Computed values

We ran PBE+D3(BJ) on ordered In<sub>0.5</sub>Ga<sub>0.5</sub>Se<sub>0.5</sub>Te<sub>0.5</sub> (Cm, no. 8) and found that its lowest optical phonon at the zone centre (negative if imaginary) is 36.53 cm⁻¹.

When ScInGa<sub>2</sub>O<sub>6</sub> (P-3m1, no. 164) is calculated with PBEsol, the lowest optical phonon at the zone centre (negative if imaginary) is 95.31 cm⁻¹ and the mean electronic relative permittivity is 4.502.

When KAgBr2 (P-3m1) is calculated with PW91, the lowest optical phonon at the zone centre (negative if imaginary) is 56.43 cm⁻¹.

We ran PET-OMat-S (machine-learned potential) on InGa<sub>2</sub>Sb<sub>3</sub> (I-4m2, no. 119) and found that its lowest optical phonon at the zone centre (negative if imaginary) is 41.25 cm⁻¹.

When Zr<sub>2</sub>RuFeSe<sub>2</sub> (R3m, no. 160) is calculated with PET-OMat-S (machine-learned potential), the lowest optical phonon at the zone centre (negative if imaginary) is 117.4 cm⁻¹.

When a sheet of BP (P63/mmc) (2 layers) is calculated with rev-vdW-DF2, the lowest optical phonon at the zone centre (negative if imaginary) is 36.30 cm⁻¹.

We ran PET-OMAD-S (machine-learned potential) on Zr3CN2 (P-3m1) and found that its lowest optical phonon at the zone centre (negative if imaginary) is 137.3 cm⁻¹.

We ran MACE-MPA-0+D3(BJ) (machine-learned potential) on InCu<sub>3</sub>O<sub>2</sub> (P2, no. 3) and found that its lowest optical phonon at the zone centre (negative if imaginary) is 20.51 cm⁻¹.

We ran PET-OMAD-S+D3(BJ) (machine-learned potential) on W<sub>3</sub>S<sub>4</sub>Se<sub>2</sub> (Cm, no. 8) and found that its lowest optical phonon at the zone centre (negative if imaginary) is 102.4 cm⁻¹.

When RuPtO<sub>4</sub> (Cmmm, no. 65) is calculated with MACE-MPA-0 (machine-learned potential), the lowest optical phonon at the zone centre (negative if imaginary) is 94.76 cm⁻¹.

When HgZn4Se4Te (Imm2) is calculated with PBE, the lowest optical phonon at the zone centre (negative if imaginary) is 26.22 cm⁻¹.

When AuCuSn<sub>2</sub> (P-3m1, no. 164) is calculated with PBEsol, the lowest optical phonon at the zone centre (negative if imaginary) is 83.88 cm⁻¹.

When Fe<sub>3</sub>CoPdNi (Amm2, no. 38) is calculated with PET-OMat-S (machine-learned potential), the lowest optical phonon at the zone centre (negative if imaginary) is 154.5 cm⁻¹.

When AgCuIn4 (I422) is calculated with PBE, the lowest optical phonon at the zone centre (negative if imaginary) is 54.36 cm⁻¹.

When WIrO4 (Cmmm) is calculated with PBE, the lowest optical phonon at the zone centre (negative if imaginary) is 109.9 cm⁻¹.

We ran PBE on MnPdNiAl (P4mm) and found that its lowest optical phonon at the zone centre (negative if imaginary) is 128.5 cm⁻¹.

We ran PET-OMat-S+D3(BJ) (machine-learned potential) on ordered Sb<sub>2</sub>Se<sub>0.5</sub>Te<sub>2.5</sub> (P2/m, no. 10) and found that its lowest optical phonon at the zone centre (negative if imaginary) is 44.48 cm⁻¹.

We ran SevenNet-l3i5 (machine-learned potential) on Se<sub>2</sub>SiO<sub>6</sub> (P2<sub>1</sub>/c, no. 14) and found that its lowest optical phonon at the zone centre (negative if imaginary) is 77.99 cm⁻¹.

We ran PBE+D3(BJ) on InGaSe2 (P63mc) and found that its lowest optical phonon at the zone centre (negative if imaginary) is 18.89 cm⁻¹.

When YNbO<sub>4</sub> (P2<sub>1</sub>, no. 4) is calculated with SevenNet-l3i5 (machine-learned potential), the lowest optical phonon at the zone centre (negative if imaginary) is 79.54 cm⁻¹.

We ran SevenNet-0+D3(BJ) (machine-learned potential) on InSb<sub>3</sub>SeTe<sub>5</sub> (Pm, no. 6) and found that its lowest optical phonon at the zone centre (negative if imaginary) is 36.02 cm⁻¹.

When NbWO<sub>4</sub> (Cmmm, no. 65) is calculated with PBEsol, the lowest optical phonon at the zone centre (negative if imaginary) is 124.8 cm⁻¹.

When AsPS3 (P21/c) is calculated with PET-OMat-S+D3(BJ) (machine-learned potential), the lowest optical phonon at the zone centre (negative if imaginary) is 31.68 cm⁻¹.

When Ca<sub>2</sub>PtZn (Amm2, no. 38) is calculated with PBE, the lowest optical phonon at the zone centre (negative if imaginary) is 84.33 cm⁻¹.

We ran PET-OMat-S (machine-learned potential) on TiMoC (P3m1, no. 156) and found that its lowest optical phonon at the zone centre (negative if imaginary) is 191.6 cm⁻¹.

We ran PBEsol on ordered InP<sub>0.5</sub>Sb<sub>0.5</sub> (R3m, no. 160) and found that its lowest optical phonon at the zone centre (negative if imaginary) is 39.92 cm⁻¹.

When ScTaGe<sub>4</sub> (F222, no. 22) is calculated with MACE-MPA-0 (machine-learned potential), the lowest optical phonon at the zone centre (negative if imaginary) is 77.25 cm⁻¹.

When In3Ga2P3As2 (R3m) is calculated with PET-OMat-S (machine-learned potential), the lowest optical phonon at the zone centre (negative if imaginary) is 36.75 cm⁻¹.

We ran PET-OMat-S (machine-learned potential) on Ni<sub>2</sub>AuSn (Fm-3m, no. 225) and found that its lowest optical phonon at the zone centre (negative if imaginary) is 127.7 cm⁻¹.

We ran PET-OMat-S (machine-learned potential) on Pb<sub>2</sub>SnSe<sub>2</sub>Te (Imm2, no. 44) and found that its lowest optical phonon at the zone centre (negative if imaginary) is -66.43 cm⁻¹.

We ran PBE+D3(BJ) on ordered In<sub>0.5</sub>Ga<sub>0.5</sub>S (P3m1, no. 156) and found that its lowest optical phonon at the zone centre (negative if imaginary) is 21.76 cm⁻¹.

We ran PET-OMAD-S+D3(BJ) (machine-learned potential) on TiSn<sub>2</sub>S<sub>6</sub> (C2/m, no. 12) and found that its lowest optical phonon at the zone centre (negative if imaginary) is 27.87 cm⁻¹.